Computed values

[AM05] KAgCl₃ (space group C2/c, monoclinic), Sr on the K site (SrK), 1 in 6: calculated widest gap near the Fermi level = 2.950 eV, calculated gap between filled and empty levels = 0.000 eV
[DFT-LDA] CaAgAl₆ (space group P4/mmm, tetragonal), Ga on the Al site (GaAl) (4-fold site), 1 in 24 (remark: doubtful: it includes the strain energy of another functional's geometry): substitution energy = 0.01 eV